Simulation summary

compound & space group & case & theory & length of lattice vector a [angstrom] & cell length c [angstrom] & density ρ [g/cm³] & average nearest-neighbor distance ⟨d_NN⟩ [angstrom] & shortest bond length from Sn to its first coordination sphere [angstrom] & distance from tin to the furthest atom in its first coordination sphere [angstrom] \\
\hline
TiSn2Pt2Se10 & P3m1 & +1.2% uniaxial strain along [1-100] & r2SCAN+rVV10 & 3.773 & 28.87 & 6.888 & 2.603 & 2.691 & 2.710 \\